- Na$_{2}$LiS$_{3}$ (sodium lithium sulfide) (Amm2, #38): PBEsol+D3(BJ) average volume per atom 18.9 Å³ per atom
- ScGe$_{2}$SbTe$_{5}$ (P3m1, #156): r²SCAN+rVV10 a 4.205 Å, lattice parameter c 17.07 Å, ρ 6.036 g/cm³, average nearest-neighbor distance 2.923 Å
- SbI3, sheet, +0.8% biaxial strain in its plane: r2SCAN (remark: without LO-TO splitting) highest phonon wavenumber at q = 0 (without LO–TO splitting) 177 cm-1
- CaCd$_{2}$Sb$_{2}$ (calcium cadmium antimonide) (P$\bar{3}$m1, #164): PET-MAD-S 1.6 (machine-learned potential) K$_{0}$ 42 GPa
- In$_{2}$GaAlP$_{4}$ (indium gallium aluminum phosphide) (I$\bar{4}$, #82), +1% biaxial strain in the (100) plane: PBE0@PBE calculated E$_{gap}$ 2.81 eV [lab value: unstrained Al0.25Ga0.25In0.5P (alloy, F-43m): band gap 2.25 eV (disordered alloy, at direct-indirect crossover composition)]
- Tl$_{2}$Pb$_{2}$FeO$_{6}$ (thallium lead iron oxide) (I4/mmm, #139): vdW-DF-cx calculated E$_{gap}$ 0.00 eV
- rock-salt PbSe (Fm-3m), +1.6% biaxial strain in the (110) plane: PBEsol strain energy E$_{s}$ 4.078 meV atom⁻¹, ⟨σ$_{∥}$⟩ (tension positive) 1.539 GPa
- D019 Ni$_{3}$Al: PBEsol magnetic moment 0.12 μ_B/atom [lab value: Ni3Al (L12, Pm-3m): saturation moment per atom 0.0575 μB]
- Ga$_{2}$B$_{2}$N$_{3}$P (Pmm2, #25), at 2 GPa: GLLB-SC calculated smallest valence-to-conduction band gap at the same k-point 2.921 eV
- intermetallic CoCuGa$_{3}$ (P3m1, #156): PBE out-of-plane (c-axis) ρλ product 25.87 10⁻¹⁶ Ω m²
- intermetallic AgInSn$_{2}$ (P$\bar{6}$m2, #187), -3% uniaxial strain along [11-20]: r2SCAN a 4.509 Å, lattice parameter c 12.13 Å, ρ 7.352 g/cm³, average nearest-neighbor distance 2.903 Å, shortest In–X distance (X in the first shell) 2.984 Å, longest center-to-vertex distance in the In coordination polyhedron 3.355 Å
- PbSiGe2 (Pmm2), -1.6% uniaxial strain along [100]: PET-MAD-S 1.6 (machine-learned potential) strain energy E$_{s}$ 1.645 meV atom⁻¹, uniaxial stress (+ tensile, − compressive) -1.238 GPa